First-principles data

PBE gives rock salt TiN(001) surface (10.6 Å thick layer) a WF of 2.9 eV. Experimentally, TiN (Fm-3m) has a work function of 3.74 eV (approximate value). CHGNet 0.3.0 (machine-learned potential) gives Al3InP4 (space group P-43m) an aggregate shear-wave velocity V_S of 2.132 km s⁻¹ and an elastic-constant Debye temperature T_D of 257.0 K. MACE-MPA-0 (machine-learned potential) predicts that vanadium-site Mn in TiVSi2 (space group Cmmm, orthorhombic) (1-in-8 replacement) has a substitutional energy of 0.3 eV. r2SCAN predicts that Sn4Ni3(110) surface (space group C2/m, monoclinic) (3.8 Å thick layer) has a WF of 4.5 eV. PBEsol gives a neutral B self-interstitial in B2NP (space group R3m, rhombohedral) (periodic cell with 28 atoms) a maximum host-atom displacement Δr_max of 0.732 Å. r2SCAN0 predicts that polar orthorhombic ZrO2(100) surface (10.5 Å thick layer) has an electron affinity (EA) of 2.9 eV. As measured, ZrO2 (phase not stated) has an electron affinity of 2.07 eV. LDA gives S-site As in ordered CdSe0.75S0.25 (space group P-43m, cubic) (1-in-4 replacement) (remark: doubtful: it includes the strain energy of another functional's geometry) a substitutional energy of 2.3 eV. r2SCAN+D3(BJ) predicts that a two-dimensional crystal of ordered Mo0.25W0.75S2 (space group R3m, rhombohedral) (thickness 1 layer) has an energy of cleavage of 0.5 J/m2. PBE predicts that a two-dimensional crystal of ordered GaSe0.5S0.5 has an average in-plane Young's modulus Y_2D of 70.66 N/m. PBE predicts that ordered Ge0.5Si0.5O2 (space group C2, monoclinic) has a cell volume per atom of 17 Å³/atom. PBE predicts that Hf-site Ta in ordered Hf0.5Zr0.5 (space group P-6m2, hexagonal) (12.5% Ta doping) has a cell parameter a of 3.194 Å, a length of lattice vector c of 5.122 Å, a ⟨d⟩ from the doped site to its 12 NNs of 3.146 Å and an atomic volume change ΔΩ/Ω_0 of -1.221 %. PBEsol gives ordered Zr0.5Ti0.5Si2 (space group Amm2, orthorhombic) a density of states within about 0.4 eV of the Fermi energy of 0.284 states/eV per atom.